Crystal  Symmetry  Method  Bulk modulus B [GPa]
InGeTe2  P4/mmm  SevenNet-0 (machine-learned potential)  51